{"formula": "NbAl3", "sg": "I4/mmm, No. 139", "case": "palladium diffusing by the vacancy mechanism, substitutional on the Al site, paired with an Al vacancy, chemical potentials limited by the elemental phases or spontaneous vacancy formation, competing compounds neglected", "xc": "optB86b-vdW on r²SCAN geometries", "remark": "the same calculation in r2SCAN missed its lab check; diffusion in real samples may be far faster", "activation energy for diffusion including vacancy formation in the niobium-rich limit [eV]": 3.72, "activation energy for diffusion including vacancy formation in the aluminum-rich limit [eV]": 4.28}
{"formula": "gas-phase conversion of MoF5 to Mo(CH3O)F4 via protonolysis by CH3OH with release of HF", "xc": "transition-state theory with Eckart tunneling on PBE0-D3(BJ)//ωB97X-D3(BJ)", "remark": "the same calculation in ωB97M-V missed its lab check on rates; overstated, as the saddle lies below the reactants", "log10 k at 100 °C (high-pressure limit, k in cm³ molecule⁻¹ s⁻¹)": -12.0, "log10 k at 200 °C (high-pressure limit, k in cm³ molecule⁻¹ s⁻¹)": -12.5, "log10 k at 300 °C (high-pressure limit, k in cm³ molecule⁻¹ s⁻¹)": -12.8, "log10 k at 400 °C (high-pressure limit, k in cm³ molecule⁻¹ s⁻¹)": -13.0}